Task: estimate the HSE06 ΔSCF on r²SCAN+rVV10 geometries result for a Cl atom (bonded to Si of the surface) of reacted TiCl4 (split into Cl3Ti (on Ge and Si) and Cl (on Si)) on clean Si₀.₅Ge₀.₅(100)-p(2×2) with buckled dimers (surface concentration Γ = 0.82 nm⁻²) (remark: its lab check passed, but had no case like this; one random arrangement of the alloy; other products may be lower).
Answer: Cl 2p3/2 binding energy (referenced to the vacuum level of the adsorbate-free surface, calibrated to one measured line) 203.58 eV

Task: estimate the RPBE ΔSCF on r²SCAN+rVV10 geometries result for a Cl atom (bonded to 3 Ni of the surface) of the adsorbed product of the step MoCl5 → MoCl4* + Cl* on clean Ni(111) surface (surface concentration Γ = 1.20 nm⁻²) (remark: its lab check passed, but had no case like this; the product may have lower forms).
Answer: Cl 2p3/2 core-level binding energy (CLBE, Fermi-level reference, aligned to one measured peak) 198.48 eV

Task: estimate the HSE06 ΔSCF on r²SCAN+rVV10 geometries result for a Cl atom (bonded to Hf, and to Zr of the surface; accepting an H bond from O; one of 2 alike) of intact adsorbed HfCp2Cl2 on surface-hydroxylated m-ZrO₂(1̄11) (4.5 OH_br/nm²) (surface concentration Γ = 0.75 nm⁻²) (remark: its lab check passed, but had no case like this; partly dissociated, with a bond stretched by over 18%; at best metastable, as a reacted form is lower; a bond of the surface opens).
Answer: Cl 2p3/2 binding energy (referenced to the vacuum level of the adsorbate-free surface, calibrated to one measured line) 203.46 eV

Q: What does PBEsol ΔSCF on r²SCAN+rVV10 geometries give for a Cl atom (bonded to Zr) of intact adsorbed ZrCl4 on bare monoclinic HfO2(001) (coverage 0.95 per nm²) (remark: its lab check passed, but had no case like this; the surface is metastable, as it has a lower form; partly dissociated, with a bond stretched by over 18%; a bond of the surface opens)?
A: The Cl 2p3/2 binding energy (referenced to the vacuum level of the adsorbate-free surface, calibrated to one measured line) is 203.76 eV.

Task: estimate the HSE06 ΔSCF on r²SCAN+rVV10 geometries result for a Cl atom (in Cl3Si; bonded to Si, and to Mg of the surface; Cl-Si 2.07 Å, Cl-surface Mg 2.68 Å) of the adsorbed product of the step Si2Cl6 → SiCl3* + SiCl3* (SiCl3 = trichlorosilyl) on bare MgO (100) substrate (surface concentration Γ = 0.71 nm⁻²) (remark: its lab check passed, but had no case like this; the product may have lower forms).
Answer: Cl 2p3/2 binding energy (referenced to the vacuum level of the adsorbate-free surface, calibrated to one measured line) 204.92 eV

Q: What does PBEsol ΔSCF on r²SCAN+rVV10 geometries give for a Cl atom (bonded to Al) of intact adsorbed AlCl3 on bare GaN (101̄0) substrate (surface concentration Γ = 1.01 nm⁻²) (remark: its lab check passed, but had no case like this; at best metastable, as a reacted form is lower)?
A: The Cl 2p3/2 binding energy (referenced to the vacuum level of the adsorbate-free surface, calibrated to one measured line) is 204.10 eV.

Q: What does HSE06 ΔSCF on r²SCAN+rVV10 geometries give for a Cl atom (in Cl3Ta; bonded to Ta; accepting an H bond from O; one of 2 alike) of the adsorbed product of the step O-H* + O-TaCl4* → (O)2TaCl3* + HCl (earlier: TaCl5 binds at O-H and loses Cl as HCl) on α-Al₂O₃ (0001) (hydroxylated, bridging OH: 15.3 nm⁻²) (surface concentration Γ = 0.73 nm⁻²) (remark: its lab check passed, but had no case like this; the product may have lower forms)?
A: The Cl 2p3/2 binding energy (referenced to the vacuum level of the adsorbate-free surface, calibrated to one measured line) is 202.61 eV.

Task: estimate the RPBE ΔSCF on r²SCAN+rVV10 geometries result for a Cl atom (bonded to 3 Co of the surface) of the adsorbed product of the step TaCl5 → TaCl4* + Cl* on bare Co(0001) (coverage 1.19 per nm²) (remark: its lab check passed, but had no case like this; the product may have lower forms).
Answer: Cl 2p3/2 core-level binding energy (CLBE, Fermi-level reference, aligned to one measured peak) 198.62 eV

Task: estimate the HSE06 ΔSCF on r²SCAN+rVV10 geometries result for a Cl atom (bonded to Si of the surface) of reacted SOCl2 (split into ClOS (on Si) and Cl (on Si)) on Si(111) with a full monolayer of H, one bound to each top Si atom (surface concentration Γ = 0.87 nm⁻²) (remark: its lab check passed, but had no case like this; other products may be lower).
Answer: Cl 2p3/2 binding energy (referenced to the vacuum level of the adsorbate-free surface, calibrated to one measured line) 204.01 eV

Task: estimate the RPBE ΔSCF on r²SCAN+rVV10 geometries result for a Cl atom (in Cl4Ta; bonded to Ta, and to Al of the surface; one of 2 alike) of the adsorbed product of the step TaCl5 → TaCl4* + Cl* on clean Al(111) surface (surface concentration Γ = 0.91 nm⁻²) (remark: its lab check passed, but had no case like this; the product may have lower forms).
Answer: Cl 2p3/2 core-level binding energy (CLBE, Fermi-level reference, aligned to one measured peak) 199.11 eV

Q: What does HSE06 ΔSCF on r²SCAN+rVV10 geometries give for a Cl atom (in Cl3Zr; bonded to Zr, and to Ge of the surface) of the adsorbed product of the step ZrCl4 → ZrCl3* + Cl* on bare Ge(100), with buckled dimers (p(2×2)) (coverage 0.78 per nm²) (remark: its lab check passed, but had no case like this; the product may have lower forms)?
A: The Cl 2p3/2 binding energy (referenced to the vacuum level of the adsorbate-free surface, calibrated to one measured line) is 203.39 eV.

Task: estimate the HSE06 ΔSCF on r²SCAN+rVV10 geometries result for a Cl atom (in Cl4Ta; bonded to Ta) of reacted TaCl5 (split into Cl4Ta (on Al and N) and Cl (on Al)) on bare AlN (101̄0) substrate (surface concentration Γ = 1.08 nm⁻²) (remark: its lab check passed, but had no case like this; other products may be lower).
Answer: Cl 2p3/2 binding energy (referenced to the vacuum level of the adsorbate-free surface, calibrated to one measured line) 203.42 eV